First-principles data

PBE+D3(BJ) gives W<sub>4</sub>S<sub>5</sub>Se<sub>3</sub> (Pm) (Pm order with 35% unlike pairs) a volume per atom of 18.3 Å3/atom. MACE-MPA-0 (machine-learned potential) predicts that vanadium aluminum nitride (V<sub>3</sub>Al<sub>2</sub>N) (P4<sub>1</sub>32) (+2% biaxial strain in the (001) plane) has a volume per atom of 12.5 Å3/atom.